Simulation summary

TiMoS₄ (Cm, monoclinic) by BEEF-vdW → V/N 20.0 Å3/atom
Ta₂NbWCo₈ (P3m1, trigonal), neutral vacant Ta site (next to 12 Co, 3 Ta and 1 W), supercell size: 36 atoms by HSEsol → mean density of states in a window of roughly ±0.4 eV centred on E_F 0.542 states/eV per atom, spin polarization near the Fermi level -10.03 %, total spin moment per cell 50.87 Bohr magnetons, maximum atom-resolved spin moment 2.177 Bohr magnetons
Pd₃Bi₂MnO₈ (P1̄, triclinic), Pb-for-Bi substitution, 1/4 substitution by r2SCAN meta-GGA → cell parameter a 5.574 Å, b 5.903 Å, cell length c 6.534 Å, average of the 7 shortest interatomic distances from the doping site 2.572 Å, volumetric strain based on volume per atom -0.113 %
SrHN (I4mm, tetragonal), (110) surface plane, film thickness 10.6 Å by HISS → calculated energy band gap 2.32 eV
SrRuFeO₆ (P312, trigonal), Mn-for-Fe substitution, 1/6 substitution by HSE06 hybrid DFT (remark: doubtful) → calculated largest E_g near the Fermi energy 0.784 eV, calculated energy of the lowest unoccupied state relative to the highest occupied state 0.000 eV, total spin moment per cell 2.996 Bohr magnetons, maximum atom-resolved spin moment 2.930 Bohr magnetons
Rh₂NiGa₃ (P4/mmm, tetragonal) by r2SCAN meta-GGA → mean density of states in a window of roughly ±0.2 eV centred on E_F 0.479 states/eV per atom
Cd₄HgS₃Se₂ (R3m, rhombohedral) by DFT (PBEsol) (remark: doubtful: the gap is so narrow that the bands may be inverted) → electron effective mass m* 0.04 m₀
HfZr₃N₂ (Amm2, orthorhombic), O-for-N substitution (next to 1 Hf and 5 Zr), 1/8 substitution by DFT (PBEsol) → mean density of states in a window of roughly ±0.4 eV centred on E_F 0.485 states/eV per atom
HfTa₂Nb₂C₅ (R3̄m, rhombohedral), neutral vacant Nb site, supercell size: 40 atoms by OFR2 → mean density of states in a window of roughly ±0.4 eV centred on E_F 0.289 states/eV per atom
KGeVCl6 (P312), neutral Cl interstitial, 27-atom cell by r2SCAN meta-GGA → total spin moment per cell 5 Bohr magnetons, maximum atom-resolved spin moment 1.685 Bohr magnetons
Hf₂Zr₂SSe₇ (P3m1, trigonal), Te-for-Se substitution (site 2 of 7), 1/28 substitution by optB88-vdW (remark: doubtful: it includes the strain energy of another functional's geometry) → substitutional energy 0.77 eV
Zr₂CoZn (P4/mmm, tetragonal), In-for-Zn substitution, 1/8 substitution by r2SCAN meta-GGA → mean density of states in a window of roughly ±0.4 eV centred on E_F 0.596 states/eV per atom, total spin moment per cell 0.000 Bohr magnetons, maximum atom-resolved spin moment 1.642 Bohr magnetons